At the r²SCAN+rVV10 level, the CaS(100)/K2Te(110) interface shows a work of interfacial separation of 0.388 J m⁻², a shortest interatomic distance across the interface of 3.19 angstrom and an interface dipole potential step ΔV of 0.301 eV.
At the r²SCAN+rVV10 level, the CrB(010)/MgTiO3(10-14) interface (remark: this method failed a lab check: work of separation) shows a work of interfacial separation of 1.89 J m⁻².